{"formula": "WMo2Co2", "sg": "I4mm", "case": "(110) surface, 8.8 Å film", "xc": "mBEEF", "calculated band gap [eV]": 0.00}
{"formula": "Rh2NiZn3(10-10) slab", "sg": "P-3m1", "case": "film thickness 7.2 Å", "xc": "HSE06", "calculated band gap [eV]": 0.00}
{"formula": "Ti3AuAl2", "sg": "Cmmm", "case": "(100) surface, 3.9 Å film", "xc": "r2SCAN", "calculated band gap [eV]": 0.00}
{"formula": "Ag8Au2Sn2Bi3Sb", "sg": "Fmm2", "xc": "rMS-RPBEl", "calculated band gap [eV]": 0.00}
{"formula": "Ba2ThAg2Se5(100) slab", "sg": "C2/m", "case": "film thickness 12.7 Å", "xc": "r2SCAN", "calculated band gap [eV]": 1.57}
{"formula": "La2RhPdGe4(110) slab", "sg": "Amm2", "case": "film thickness 4.6 Å", "xc": "HISS", "calculated band gap [eV]": 0.00}
{"formula": "Ta5Ni", "sg": "Cmmm", "xc": "PBEsol+DMFT", "calculated band gap [eV]": 0.00}
{"formula": "Sr4Sb2N(100) slab", "sg": "I4/mmm", "case": "film thickness 5.0 Å", "xc": "HSE06", "calculated band gap [eV]": 0.00}
{"formula": "SrPd5Bi2", "case": "(001) slab, thickness ≈ 12 Å, indices referred to the ordered cell", "xc": "r2SCAN", "calculated band gap [eV]": 0.00}
{"formula": "Ti3Ni", "sg": "Cmcm", "case": "(001) surface, 4.1 Å film", "xc": "HSE12s", "calculated band gap [eV]": 0.00}
{"formula": "YScIn2N4", "sg": "P4mm", "case": "(110) surface, 11.7 Å film", "xc": "MS0", "calculated band gap [eV]": 0.98}
{"formula": "ScZr3In3(0001) slab", "sg": "P6_3/m", "case": "film thickness 9.8 Å", "xc": "PBEsol", "calculated band gap [eV]": 0.00}